B3LYP-D4/C-PCM with no outer waters predicts that [Cu(C2H3O2)3]2− in water (distorted T-shaped, singlet, ligand bound by 3 carboxyl O; ligand, in any protonation state: acetate) has a smallest bond length r(Cu–O) to a ligand carboxyl group of 1.939 Å and a Cu–O(ligand carboxyl) bond length (max.) of 2.281 Å.